Simulation summary

Calculations on N on O's site next to N on O's site in MgO (Fm-3m) (charge +3, C2v symmetry, atom: the other of the defect's two N, with 1 N and 4 Mg as neighbours) with DFT-r2SCAN yield a single-atom (Einstein) wavenumber (stiffest axis, with all other atoms held) of 1290 cm-1, a single-atom (Einstein) wavenumber (middle axis, with all other atoms held) of 617 cm-1 and a single-atom (Einstein) wavenumber (softest axis, with all other atoms held) of 345 cm-1.

Calculations on the (Mg_{Hf} + Si_{Hf}) complex in HfO2 (Pca2_1, No. 29) (charge -2, C1 symmetry, atom: the defect's Si, with 5 O as neighbours) with DFT-r2SCAN (remark: the structure may be metastable in r2SCAN) yield a single-atom (Einstein) wavenumber (stiffest axis, with all other atoms held) of 581 cm-1, a single-atom (Einstein) wavenumber (middle axis, with all other atoms held) of 483 cm-1 and a single-atom (Einstein) wavenumber (softest axis, with all other atoms held) of 449 cm-1.

With DFT-r2SCAN, we obtain for the (O_{As} + Si_{Al}) complex in zinc-blende AlAs (charge 0, C3v symmetry, atom: the defect's Si, with 3 As as neighbours) a single-atom (Einstein) wavenumber (stiffest axis, with all other atoms held) of 276 cm-1, a single-atom (Einstein) wavenumber (middle axis, with all other atoms held) of 276 cm-1 and a single-atom (Einstein) wavenumber (softest axis, with all other atoms held) of 270 cm-1.

With RPBE at r²SCAN's lattice, we obtain for the (C_{B} + Mg_{B}) complex in BN (F-43m, No. 216) (charge 0, Cs symmetry, atom: the defect's C, with 4 N as neighbours) a single-atom (Einstein) wavenumber (stiffest axis, with all other atoms held) of 1014 cm-1.

Calculations on P on Ge's site next to P on Si's site in zinc-blende SiGe (F-43m) (an ordered alloy, charge +1, C3v symmetry, atom: the defect's P nearest to Si, with 3 Si and 1 P as neighbours) with DFT-r2SCAN yield a single-atom (Einstein) wavenumber (stiffest axis, with all other atoms held) of 333 cm-1, a single-atom (Einstein) wavenumber (middle axis, with all other atoms held) of 333 cm-1 and a single-atom (Einstein) wavenumber (softest axis, with all other atoms held) of 224 cm-1.

With DFT-r2SCAN, we obtain for the (Zn_{Ga} + Be_{i}) complex in wurtzite GaN (charge +1, Cs symmetry, atom: the defect's Be, with 3 N, 1 Zn and 3 Ga as neighbours) a single-atom (Einstein) wavenumber (stiffest axis, with all other atoms held) of 785 cm-1, a single-atom (Einstein) wavenumber (middle axis, with all other atoms held) of 650 cm-1 and a single-atom (Einstein) wavenumber (softest axis, with all other atoms held) of 484 cm-1.

With RPBE at r²SCAN's lattice, we obtain for Ge on C's site next to N on C's site in C (Fd-3m) (charge 0, Cs symmetry, atom: the defect's N, with 2 C and 1 Ge as neighbours) a single-atom (Einstein) wavenumber (stiffest axis, with all other atoms held) of 1035 cm-1.

Calculations on the (Mg_{Al} + Si_{Al}) complex in wurtzite AlN (charge 0, C1 symmetry, atom: the defect's Si, with 4 N as neighbours) with PBEsol at r²SCAN's lattice yield a single-atom (Einstein) wavenumber (stiffest axis, with all other atoms held) of 580 cm-1.

With DFT-r2SCAN, we obtain for Bi on Ge's site next to interstitial H in diamond-cubic Ge (Fd-3m) (at the measured lattice, charge 0, C3v symmetry, atom: the defect's H, with 1 Ge as neighbours) (remark: the cell may be too small) a single-atom (Einstein) wavenumber (stiffest axis, with all other atoms held) of 1809 cm-1, a single-atom (Einstein) wavenumber (middle axis, with all other atoms held) of 743 cm-1 and a single-atom (Einstein) wavenumber (softest axis, with all other atoms held) of 742 cm-1.

Calculations on Al on Ga's site in β-Ga2O3 (C2/m) (charge 0, at a 6-fold site of Ga, Cs symmetry, atom: the defect's Al, with 6 O as neighbours) with RPBE at r²SCAN's lattice yield a single-atom (Einstein) wavenumber (stiffest axis, with all other atoms held) of 437 cm-1.

Calculations on the (F_{O} + N_{O}) complex in tetragonal SnO (charge 0, C2 symmetry, atom: the defect's N, with 4 Sn as neighbours) with DFT-r2SCAN yield a single-atom (Einstein) wavenumber (stiffest axis, with all other atoms held) of 537 cm-1, a single-atom (Einstein) wavenumber (middle axis, with all other atoms held) of 492 cm-1 and a single-atom (Einstein) wavenumber (softest axis, with all other atoms held) of 443 cm-1.

With DFT-r2SCAN, we obtain for the (Al_{Si} + B_{Si}) complex in 3C-SiC (F-43m, No. 216) (3C polytype, charge -1, Cs symmetry, atom: the defect's B, with 4 C as neighbours) a single-atom (Einstein) wavenumber (stiffest axis, with all other atoms held) of 639 cm-1, a single-atom (Einstein) wavenumber (middle axis, with all other atoms held) of 622 cm-1 and a single-atom (Einstein) wavenumber (softest axis, with all other atoms held) of 414 cm-1.

With RPBE at r²SCAN's lattice, we obtain for the (Cu_{Ga} + S_{As}) complex in zinc-blende GaAs (charge -1, C3v symmetry, atom: the defect's S, with 1 Cu and 3 Ga as neighbours) a single-atom (Einstein) wavenumber (stiffest axis, with all other atoms held, 64-site cell, one k-point) of 261 cm-1.

Calculations on the (O_{S} + O_{S}) complex in molybdenite (MoS2) (P6_3/mmc, No. 194) (2H polytype, at the measured lattice, charge 0, D3h symmetry, atom: one of the defect's two O, with 3 Mo and 1 O as neighbours) with DFT-r2SCAN yield a single-atom (Einstein) wavenumber (stiffest axis, with all other atoms held) of 575 cm-1, a single-atom (Einstein) wavenumber (middle axis, with all other atoms held) of 453 cm-1 and a single-atom (Einstein) wavenumber (softest axis, with all other atoms held) of 451 cm-1.